{"compound": "Y4C7", "space_group": "P21/c, monoclinic", "method": "DFT-r2SCAN", "mass per unit volume [g/cm^3]": 4.59, "E_hull (compound itself excluded from the hull) [meV atom⁻¹]": -40, "atomisation energy per atom [eV atom⁻¹]": 6.79}
{"compound": "Sr3Bi2O", "space_group": "Pbam, orthorhombic", "method": "r2SCAN+rVV10", "mass per unit volume [g/cm^3]": 6.33, "E_hull (compound itself excluded from the hull) [meV atom⁻¹]": 73, "atomisation energy per atom [eV atom⁻¹]": 3.91, "total density of states (TDOS) at E_F [per eV per atom]": 0.06}
{"compound": "LiSn2N3", "space_group": "Cmc21, orthorhombic", "method": "DFT-r2SCAN", "mass per unit volume [g/cm^3]": 5.62, "E_hull (compound itself excluded from the hull) [meV atom⁻¹]": 37, "atomisation energy per atom [eV atom⁻¹]": 3.85}
{"compound": "LiPd3H4", "space_group": "Pbam, orthorhombic", "method": "DFT-PBEsol", "mass per unit volume [g/cm^3]": 8.15, "E_hull (compound itself excluded from the hull) [meV atom⁻¹]": 19, "total density of states (TDOS) at E_F [per eV per atom]": 0.17}
{"compound": "Ge7Si", "space_group": "P-43m", "method": "DFT-r2SCAN", "mass per unit volume [g/cm^3]": 4.96, "E_hull (compound itself excluded from the hull) [meV atom⁻¹]": 4, "atomisation energy per atom [eV atom⁻¹]": 3.97}
{"compound": "ErCo2Zn2C", "space_group": "P4/mmm", "method": "DFT-r2SCAN", "mass per unit volume [g/cm^3]": 9.02, "E_hull (compound itself excluded from the hull) [meV atom⁻¹]": 89, "total density of states (TDOS) at E_F [per eV per atom]": 0.29}
{"compound": "BaFeO3", "space_group": "I4/mmm", "method": "DFT-r2SCAN", "mass per unit volume [g/cm^3]": 6.45, "E_hull (compound itself excluded from the hull) [meV atom⁻¹]": 58, "atomisation energy per atom [eV atom⁻¹]": 5.25, "total density of states (TDOS) at E_F [per eV per atom]": 0.11, "experimental value": "BaFeO3 (perovskite type): density = 6.303 g/cm³ (X-ray cell volume)"}
{"compound": "Co3Mn7O11", "space_group": "P1, triclinic", "method": "r2SCAN+U", "mass per unit volume [g/cm^3]": 5.37, "E_hull (compound itself excluded from the hull) [meV atom⁻¹]": 53}
{"compound": "Ta4CoSi", "space_group": "Cmme, orthorhombic", "method": "DFT-r2SCAN", "mass per unit volume [g/cm^3]": 14.27, "E_hull (compound itself excluded from the hull) [meV atom⁻¹]": 30, "atomisation energy per atom [eV atom⁻¹]": 7.27, "total density of states (TDOS) at E_F [per eV per atom]": 0.65}
{"compound": "YZrTe2", "space_group": "R-3m, rhombohedral", "method": "DFT-r2SCAN", "mass per unit volume [g/cm^3]": 6.55, "E_hull (compound itself excluded from the hull) [meV atom⁻¹]": 267, "atomisation energy per atom [eV atom⁻¹]": 4.66, "total density of states (TDOS) at E_F [per eV per atom]": 0.45}
{"compound": "Sc4Rh3Ir", "space_group": "I4/mmm, tetragonal", "method": "DFT-r2SCAN", "mass per unit volume [g/cm^3]": 8.54, "E_hull (compound itself excluded from the hull) [meV atom⁻¹]": 1, "atomisation energy per atom [eV atom⁻¹]": 6.04, "total density of states (TDOS) at E_F [per eV per atom]": 0.27}
{"compound": "Si28BC31P4", "space_group": "P-43m, cubic", "method": "DFT-r2SCAN", "mass per unit volume [g/cm^3]": 3.27, "atomisation energy per atom [eV atom⁻¹]": 6.26, "total density of states (TDOS) at E_F [per eV per atom]": 0.077}
{"compound": "Ga4Ge3SiSe4", "space_group": "P-3m1, trigonal", "method": "r2SCAN+D4", "mass per unit volume [g/cm^3]": 4.87, "E_hull (compound itself excluded from the hull) [meV atom⁻¹]": 7}
{"compound": "Ir4Ge5Te3", "space_group": "P1, triclinic", "method": "r2SCAN+rVV10", "mass per unit volume [g/cm^3]": 10.69, "E_hull (compound itself excluded from the hull) [meV atom⁻¹]": 68, "atomisation energy per atom [eV atom⁻¹]": 5.16, "total density of states (TDOS) at E_F [per eV per atom]": 0.23}
{"compound": "V4Be2C5", "space_group": "R-3m, rhombohedral", "method": "DFT-r2SCAN", "mass per unit volume [g/cm^3]": 5.04, "E_hull (compound itself excluded from the hull) [meV atom⁻¹]": 123, "atomisation energy per atom [eV atom⁻¹]": 6.25, "total density of states (TDOS) at E_F [per eV per atom]": 0.37}
{"compound": "Ni2PdSb", "space_group": "I4/mmm, tetragonal", "method": "DFT-r2SCAN", "mass per unit volume [g/cm^3]": 10.35, "atomisation energy per atom [eV atom⁻¹]": 4.12, "total density of states (TDOS) at E_F [per eV per atom]": 0.353}
{"compound": "La3ZnN2", "space_group": "P63/mmc, hexagonal", "method": "DFT-r2SCAN", "mass per unit volume [g/cm^3]": 6.39, "E_hull (compound itself excluded from the hull) [meV atom⁻¹]": 100, "atomisation energy per atom [eV atom⁻¹]": 4.85, "total density of states (TDOS) at E_F [per eV per atom]": 0.35}
{"compound": "TlSbS2", "space_group": "P21/c, monoclinic", "method": "r2SCAN+rVV10", "mass per unit volume [g/cm^3]": 5.84, "atomisation energy per atom [eV atom⁻¹]": 3.21, "experimental value": "TlSbS2 (weissbergite, P-1): density = 6.1 g/cm³ (X-ray)"}
{"compound": "gamma-WO3", "method": "r2SCAN+U", "mass per unit volume [g/cm^3]": 7.21, "E_hull (compound itself excluded from the hull) [meV atom⁻¹]": -57, "experimental value": "density = 7.16 g/cm³ (crystalline, approximate)"}
{"compound": "Mg7NiO8", "space_group": "P4/mmm", "method": "r2SCAN+U", "mass per unit volume [g/cm^3]": 3.99, "E_hull (compound itself excluded from the hull) [meV atom⁻¹]": 3}
{"compound": "RuSb2As2", "space_group": "P21/c", "method": "r2SCAN+rVV10", "mass per unit volume [g/cm^3]": 7.47, "E_hull (compound itself excluded from the hull) [meV atom⁻¹]": 222, "atomisation energy per atom [eV atom⁻¹]": 3.73, "total density of states (TDOS) at E_F [per eV per atom]": 0.47}
{"compound": "TlBiHf2(BO3)4", "space_group": "P-1", "method": "DFT-r2SCAN", "mass per unit volume [g/cm^3]": 6.85, "E_hull (compound itself excluded from the hull) [meV atom⁻¹]": 48, "atomisation energy per atom [eV atom⁻¹]": 6.44}
{"compound": "Mo8BS16Cl3", "space_group": "R32, rhombohedral", "method": "r2SCAN+rVV10", "mass per unit volume [g/cm^3]": 4.17, "E_hull (compound itself excluded from the hull) [meV atom⁻¹]": 12, "atomisation energy per atom [eV atom⁻¹]": 4.84}
{"compound": "MgRh2S4", "space_group": "Fd-3m, cubic", "method": "DFT-r2SCAN", "mass per unit volume [g/cm^3]": 4.60, "E_hull (compound itself excluded from the hull) [meV atom⁻¹]": 33, "atomisation energy per atom [eV atom⁻¹]": 4.38}